DFT results

crystal; space group; system; theory; work function φ [eV]
(110)-oriented cubic MoOS surface; F-43m; d_slab = 5.9 Å; HSE; 4.90